First-principles data

According to PET-OMat-S (machine-learned potential), La2PtAu (No. 26) has a lowest zone-centre optic mode frequency (negative when imaginary) of 48.15 cm⁻¹. At the DFT (PBEsol) level, Pd2Ni2SnGe (No. 12) shows a lowest zone-centre optic mode frequency (negative when imaginary) of 55.97 cm⁻¹. At the r²SCAN+D3(BJ) level, C6H4ClNO2 (No. 1) shows a lowest zone-centre optic mode frequency (negative when imaginary) of 69.40 cm⁻¹. At the EAM (force field) level, Fe3Co4Ni5 (No. 25) shows a lowest zone-centre optic mode frequency (negative when imaginary) of 104.6 cm⁻¹. At the DFT (PBEsol) level, Pt2Cu7 (No. 162) shows a lowest zone-centre optic mode frequency (negative when imaginary) of 83.38 cm⁻¹. At the DFT (PBEsol) level, InGa2Al3N6 (No. 156) ((0001) in-plane biaxial strain of -1.5%) shows a lowest zone-centre optic mode frequency (negative when imaginary) of 69.20 cm⁻¹. According to PET-MAD-S 1.6 (machine-learned potential), Al3B2As4Sb (No. 8) has a lowest zone-centre optic mode frequency (negative when imaginary) of 81.05 cm⁻¹. According to MACE-MPA-0 (machine-learned potential), MgCdZn4Te6 (Cm) has a lowest zone-centre optic mode frequency (negative when imaginary) of 38.52 cm⁻¹. According to PET-OMat-S (machine-learned potential), Nb2NiSb (No. 11) has a lowest zone-centre optic mode frequency (negative when imaginary) of 68.88 cm⁻¹. According to DFT (PBEsol), Ta2TiSiC4 (P3m1) has a lowest zone-centre optic mode frequency (negative when imaginary) of 68.08 cm⁻¹. According to MACE-MPA-0 (machine-learned potential), Ta3Pt4Cu (No. 47) has a lowest zone-centre optic mode frequency (negative when imaginary) of 72.62 cm⁻¹. According to Stillinger-Weber (force field), ordered ZnSe0.125Te0.875 (No. 25) has a lowest zone-centre optic mode frequency (negative when imaginary) of 53.98 cm⁻¹. According to Stillinger-Weber (force field), Cd5ZnSTe5 (P3m1) has a lowest zone-centre optic mode frequency (negative when imaginary) of 26.09 cm⁻¹. According to optPBE-vdW, Ir5Au (No. 123) has a lowest zone-centre optic mode frequency (negative when imaginary) of 61.28 cm⁻¹. At the EAM (force field) level, Ta3Pd2 (No. 139) shows a lowest zone-centre optic mode frequency (negative when imaginary) of 88.10 cm⁻¹. At the hybrid DFT (HSE06) level, V3CuN (No. 221) shows a lowest zone-centre optic mode frequency (negative when imaginary) of 188.2 cm⁻¹.